Calculated properties

| compound | space group | case | theory | remark | result | expt. |
|---|---|---|---|---|---|---|
| (101) Hf4GeSi surface | P4/mcc, tetragonal | 4.1-Å-thick slab | DFT (r2SCAN) | - | electronic DOS in a window of about ±0.2 eV centered on the Fermi energy 0.967 states/eV per atom | - |
| hexagonal magnesium diboride | - | F atom occupying a B lattice site (F_{B}), 1 in every 48 substituted | DFT (r2SCAN) | - | lattice parameter along the a axis 3.083 angstrom; c-axis length 3.538 angstrom; relative change in volume per atom 1.731 % | - |
| Au3AgZn4 | R-3m, rhombohedral | - | MACE-MPA-0 (machine-learned potential) | without LO-TO splitting | top zone-centre optical mode 144 cm^-1 | - |
| Hf3V8Mo | Cm | neutral Hf vacancy (next to 3 Hf, 1 Mo and 12 V), 36-atom cell | DFT (PBEsol) | doubtful: it relaxed to a cell whose proportions differ from the given one's by over 8% | electronic DOS in a window of about ±0.4 eV centered on the Fermi energy 1.404 states/eV per atom | - |
| (010) Ga2SeTe2 surface | Cc, monoclinic | 14.0-Å-thick slab | HISS | doubtful: it includes the strain energy of another functional's geometry | surface energy γ 0.5 J m⁻² | - |
| (010) YPd6Zn5 surface | Cmmm, orthorhombic | 6.2-Å-thick slab | SOGGA | - | work function 4.4 eV | - |
| NaNbS6 | Cc | neutral He interstitial, 32-atom cell, from the pure elements | SCAN | doubtful: it includes the strain energy of another functional's geometry | E_form 0.2 eV | - |
| In5AlAs3Sb3 | P3m1 | neutral In-on-Sb antisite (site 2 of 3), 36-atom cell | DFT (r2SCAN) | - | calculated highest occupied to lowest unoccupied eigenvalue gap 0.000 eV | - |
| L12 PtCu3 | - | Cr atom occupying a Pt lattice site (Cr_{Pt}), 1 in every 8 substituted | hybrid DFT (HSE06) | - | energy of substitution 1.0 eV | - |
| NbWSSe3 | Pmn21, orthorhombic | Te atom occupying a S lattice site (Te_{S}), 1 in every 4 substituted | r2SCAN+D3(BJ) | - | lattice parameter along the a axis 3.372 angstrom; unit-cell parameter b 5.840 angstrom; c-axis length 12.92 angstrom; mean dopant-site bond length (CN = 3) 2.748 angstrom; relative change in volume per atom 2.601 % | - |
| celestine (strontium sulphate) | - | (001) slab, 6.9-Å-thick slab | HSEsol | - | E_vac − E_CBM 1.5 eV | - |
| (11-20) V4AgGaC2 surface | P-6m2, hexagonal | 7.2-Å-thick slab | MACE-MPA-0 (machine-learned potential) | - | surface energy γ 2.4 J m⁻² | - |
| Rh3Sn | Pm-3m, cubic | Zn atom occupying a Sn lattice site (Zn_{Sn}), 1 in every 8 substituted | DFT (r2SCAN) | - | lattice parameter along the a axis 3.909 angstrom; mean dopant-site bond length (CN = 12) 2.728 angstrom; relative change in volume per atom -1.151 % | - |
| Ti2CoIn | P-1, triclinic | - | DFT (r2SCAN) | - | lattice parameter along the a axis 3.088 angstrom; unit-cell parameter b 6.469 angstrom; c-axis length 6.933 angstrom | - |
| Co2Hf3Ge4 | C2/m, monoclinic | Ga atom occupying a Ge lattice site (Ga_{Ge}) (3-fold site), 1 in every 16 substituted | DFT (r2SCAN) | doubtful: the cells may be in different spin or electronic states, so their differences needn't come from the stated change | lattice parameter along the a axis 9.909 angstrom; unit-cell parameter b 4.041 angstrom; c-axis length 7.634 angstrom; mean dopant-site bond length (CN = 3) 2.367 angstrom; relative change in volume per atom 0.537 % | - |
| (100) In2PAs surface | Pmn21, orthorhombic | 10.6-Å-thick slab | DFT (PBEsol) | - | ionization energy 5.0 eV | - |
| (100) LaAu2Ag2 surface | I4/mmm, tetragonal | 8.0-Å-thick slab | DFT (r2SCAN) | doubtful | electronic DOS in a window of about ±0.2 eV centered on the Fermi energy 0.436 states/eV per atom | - |
| VFe2Ni | P4/mmm, tetragonal | neutral H interstitial (H_{i}), 32 atoms per supercell, pure elements as reference | DFT (r2SCAN) | doubtful | E_form 0.1 eV | - |
| primitive tetragonal YRh4B4 | - | Al atom occupying a B lattice site (Al_{B}), 1 in every 16 substituted | hybrid DFT (HSE06) | - | electronic DOS in a window of about ±0.4 eV centered on the Fermi energy 0.293 states/eV per atom | - |
| (100) Ca2CdBi2 surface | Cmc21, orthorhombic | 7.1-Å-thick slab | DFT (PBEsol) | - | calculated band gap 0.2 eV | - |
| Hf2Ge | I4/mcm, tetragonal | Ru atom occupying a Hf lattice site (Ru_{Hf}), 1 in every 16 substituted | hybrid DFT (HSE06) | - | energy of substitution 1.4 eV | - |
| Ta7Cr6 | R-3m | (10-11) surface, 12.6 Å film | r2SCAN+rVV10 | - | surface energy γ 3.6 J m⁻² | - |
| Zn2BiVO6 | P-1, triclinic | Ti atom occupying a Bi lattice site (Ti_{Bi}), 1 in every 4 substituted | DFT (r2SCAN) | - | total magnetization of the cell 1 μB; max. atomic spin moment m_s 0.693 μB | - |
| Sr3CaZn2 | P4/mmm | (110) surface, 5.5 Å film | r2SCAN+SOC | doubtful | electronic DOS in a window of about ±0.2 eV centered on the Fermi energy 0.869 states/eV per atom | - |
| BaSr2Ca3 | P4/mmm, tetragonal | - | v2-sregTM | - | electronic DOS in a window of about ±0.2 eV centered on the Fermi energy 1.544 states/eV per atom | - |
| chalcopyrite CuAlSe2 | I-42d | S substituting for Se, 1 in 16 | optB88-vdW | doubtful: it includes the strain energy of another functional's geometry | energy of substitution -0.7 eV | - |
| Ti3Zn3N | Fd-3m, cubic | - | hybrid DFT (HSE06) | - | electronic DOS in a window of about ±0.4 eV centered on the Fermi energy 0.501 states/eV per atom | - |
| (110) FrTlCl3 surface | Fm-3m, cubic | 11.7-Å-thick slab | hybrid DFT (HSE06) | - | average nearest-neighbor distance 2.862 angstrom; film thickness t from the outermost nuclear positions 11.19 angstrom; smallest interatomic separation 2.502 angstrom | - |
| Sc2TiO5 | Cmc21 | - | hybrid DFT (HSE06) | - | calculated maximum bandgap in the neighbourhood of the Fermi energy 4.982 eV; calculated highest occupied to lowest unoccupied eigenvalue gap 4.982 eV | - |
| LuB12 (lutetium dodecaboride) | Fm-3m, cubic | (001) slab, 3.7-Å-thick slab | rev-vdW-DF2 | - | work function 6.1 eV | LuB12 (phase not stated): work function 4.3 eV (compact sample, effective value at 1900 K, thermionic emission) |
| In2TeSe | P2/m, monoclinic | - | vdW-DF2 | - | atomic volume 38 Å^3/atom | - |
| CsK3Au2Sb2 | Pm, monoclinic | neutral antisite Au on the Cs sublattice (Au_{Cs}), 32 atoms per supercell, pure elements as reference | DFT (r2SCAN) | - | E_form 1.1 eV | - |